{"formula": "MoCo2", "sg": "Cmcm", "xc": "r²SCAN", "density of states within about 0.2 eV of the Fermi energy [states/eV per atom]": 1.021}
{"formula": "ordered Ta0.5Nb0.5N (11-20)", "sg": "P-6m2, No. 187", "case": "d_slab = 4.4 Å", "xc": "r²SCAN", "WF [eV]": 4.1}
{"formula": "Al2O3 (alumina)", "sg": "P63/mmc, No. 194", "case": "(10-10) face, d_slab = 7.8 Å", "xc": "MACE-MPA-0 (machine-learned potential)", "specific surface energy [J/m²]": 1.3, "measured": "Al2O3 (phase not stated): mean surface energy = 0.905 J/m² (face)"}
{"formula": "Zr4AlN2", "sg": "Cmcm, No. 63", "case": "neutral O in an interstitial position, cell size N_atoms = 28", "xc": "HSEsol", "density of states within about 0.4 eV of the Fermi energy [states/eV per atom]": 0.305}
{"formula": "ScPdIn2", "sg": "C2/m, No. 12", "xc": "HSE06", "remark": "doubtful: it includes the strain energy of another functional's geometry", "E_form [eV/atom]": -0.7}
{"formula": "Hf4AlC2Se", "sg": "P-6m2", "case": "neutral Se-on-C antisite, 32-atom cell", "xc": "PBEsol", "density of states within about 0.4 eV of the Fermi energy [states/eV per atom]": 0.265}
{"formula": "Sr4TiCoO8", "sg": "Cmmm", "xc": "PBEsol", "density of states within about 0.4 eV of the Fermi energy [states/eV per atom]": 0.320, "electron spin polarization in an energy window around EF [%]": -71.46, "largest on-site spin moment [Bohr magnetons]": 0.700}
{"formula": "Pb2CdS3", "sg": "Immm", "case": "neutral Cd vacancy, 30-atom cell", "xc": "HSE06", "computed largest Eg near the Fermi energy [eV]": 1.191, "computed ε(lowest unoccupied) − ε(highest occupied) [eV]": 0.000}